Simulation summary

r2SCAN run on low-density amorphous InGaZnO4 (5.24 g/cm³), In atom (bonded to 5 O; 3.29 Å from the defect) at an O vacancy (charge +2; the missing O was bonded to 1 In, 1 Ga and 1 Zn; nearest metals In at 2.2 Å, Zn at 2.7 Å, Ga at 2.8 Å, Zn at 3.0 Å and Zn at 3.2 Å) (remark: such values missed their lab check, which had only other elements; a learned potential made the glass) finished: ¹¹⁵In quadrupolar coupling constant C_Q = -189 MHz, asymmetry parameter of the nuclear quadrupole interaction = 0.28